DFT results

| Crystal | Space group | System | Functional | Work function φ [eV] |
|---|---|---|---|---|
| MoRe intermetallic | R-3m, no. 166 | (10-10) slab, slab thickness = 6.4 Å | DFT (PBE) | 4.42 |